At the rev-vdW-DF2 level, Ge1 Hf1 Te1 (1 0 0) (P4/nmm, tetragonal) (3.8 Å film) (remark: doubtful: it includes the strain energy of another functional's geometry) shows a surface energy σ of 0.89 J m⁻².
According to DFT (r2SCAN), As1 U1 (1 1 0) (Pm-3m, cubic) (14.6 Å film) (remark: doubtful: it includes the strain energy of another functional's geometry) has a surface energy σ of 0.88 J m⁻².
According to HISS, Ir4 Ni1 Y5 (1 1 0) (P4/mmm, tetragonal) (4.7 Å film) (remark: doubtful: it includes the strain energy of another functional's geometry) has a surface energy σ of 1.33 J m⁻².
At the hybrid DFT (HSE06) level, tetragonal MoB (1 0 0) (4.7 Å film) (remark: doubtful: it includes the strain energy of another functional's geometry) shows a surface energy σ of 4.00 J m⁻².
According to PET-MAD-S 1.6 (machine-learned potential), Cd4 Mg1 S3 Se2 (11-20) (R3m, rhombohedral) (8.3 Å film) has a surface energy σ of 0.43 J m⁻².
According to r2SCAN+D4, Al3 B1 N1 P3 (0 1 0) (Cm, monoclinic) (8.7 Å film) has a surface energy σ of 0.72 J m⁻².
At the PET-OMat-S (machine-learned potential) level, the (10-10) surface of VSn (P6/mmm) (12.5 Å film) shows a surface energy σ of 1.33 J m⁻².
At the SevenNet-0 (machine-learned potential) level, Bi1 Pt1 Sb1 (0 0 1) (P2₁3, cubic) (9.9 Å film) shows a surface energy σ of 0.45 J m⁻².
According to MACE-MPA-0 (machine-learned potential), K2NiF4-type Ca₂SiO₄ (0 0 1) (17.4 Å film) has a surface energy σ of 0.77 J m⁻².
At the MACE-MPA-0 (machine-learned potential) level, the (110) surface of Ni3In4 (C2/m) (3.9 Å film) shows a surface energy σ of 0.95 J m⁻².
According to hybrid DFT (HSE06), the (10-10) surface of K2Pb2Ge2O7 (P-3) (15.0 Å film) has a surface energy σ of 0.60 J m⁻².
At the DFT (PBEsol) level, Au2 Ba2 Sn1 (1 0 0) (Immm, orthorhombic) (4.8 Å film) shows a surface energy σ of 0.59 J m⁻².
According to PET-OMat-S (machine-learned potential), Au2 Ni1 Zn1 (1 1 0) (P4mm, tetragonal) (6.0 Å film) has a surface energy σ of 1.03 J m⁻².
At the r2SCAN+rVV10 level, Mg3 Sr4 Zn2 (1 1 0) (C2/m, monoclinic) (4.3 Å film) shows a surface energy σ of 0.68 J m⁻².
At the rev-vdW-DF2 level, Rh1 Ti3 (0 0 1) (Cmcm, orthorhombic) (17.5 Å film) (remark: doubtful: it includes the strain energy of another functional's geometry) shows a surface energy σ of 2.23 J m⁻².
According to vdW-DF2, D022 TaNi₃ (1 0 0) (I4/mmm, tetragonal) (3.6 Å film) (remark: doubtful: it includes the strain energy of another functional's geometry) has a surface energy σ of 2.11 J m⁻².
According to DFT (PBEsol), Cl1 H2 Y1 (11-20) (P6/mmm, hexagonal) (3.8 Å film) has a surface energy σ of 0.48 J m⁻².
At the hybrid DFT (HSE06) level, Ga1 In6 Mg5 (0 0 1) (Immm, orthorhombic) (13.5 Å film) (remark: doubtful: it includes the strain energy of another functional's geometry) shows a surface energy σ of 0.61 J m⁻².
According to hybrid DFT (HSE06), the (100) surface of Sc6Zr2O (C2/m) (17.4 Å film) (remark: doubtful: it includes the strain energy of another functional's geometry) has a surface energy σ of 1.36 J m⁻².
At the PET-OMat-S (machine-learned potential) level, Bi2 Fe1 (1 0 1) (I4/mcm, tetragonal) (6.5 Å film) shows a surface energy σ of 0.39 J m⁻².
According to EAM (force field), the (11-20) surface of AgAl7 (R-3m) (5.7 Å film) has a surface energy σ of 1.05 J m⁻².
According to hybrid DFT (HSE06), Al3 Ru1 Ti2 (10-10) (P6₃/mmc, hexagonal) (8.8 Å film) (remark: doubtful: it includes the strain energy of another functional's geometry) has a surface energy σ of 1.73 J m⁻².
According to DFT (r2SCAN), Ag2 K1 O4 V1 (1 0 0) (I-42m, tetragonal) (14.5 Å film) has a surface energy σ of 0.42 J m⁻².
According to optB88-vdW, Rh1 Sr1 Zn1 (0 1 0) (Pnma, orthorhombic) (9.0 Å film) (remark: doubtful: it includes the strain energy of another functional's geometry) has a surface energy σ of 0.96 J m⁻².
At the DFT (r2SCAN) level, the (001) surface of LaVO4 (I41/a) (14.8 Å film) shows a surface energy σ of 0.73 J m⁻².
According to EAM (force field), the (100) surface of AgCu3 (P4/nmm) (4.1 Å film) has a surface energy σ of 1.33 J m⁻².
At the PET-MAD-S 1.6 (machine-learned potential) level, the (001) surface of Na4SnSe4 (P-421c) (7.3 Å film) shows a surface energy σ of 0.35 J m⁻².
According to DFT (LDA), C1 Hf6 N2 (11-20) (P-31m, trigonal) (11.1 Å film) (remark: doubtful: it includes the strain energy of another functional's geometry) has a surface energy σ of 2.78 J m⁻².
According to PET-MAD-S 1.6 (machine-learned potential), Mo3 Si2 V3 (10-10) (R32, rhombohedral) (9.7 Å film) has a surface energy σ of 2.90 J m⁻².
At the hybrid DFT (HSE06) level, Al1 Cu3 Pt4 (1 0 0) (C2/m, monoclinic) (3.9 Å film) (remark: doubtful: it includes the strain energy of another functional's geometry) shows a surface energy σ of 1.84 J m⁻².
At the DFT (r2SCAN) level, H1 Ni2 (10-10) (P-3m1, trigonal) (10.9 Å film) shows a surface energy σ of 2.18 J m⁻².
According to DFT (r2SCAN), the (100) surface of Mn2CoAl2B2 (Cmmm) (7.1 Å film) has a surface energy σ of 2.68 J m⁻².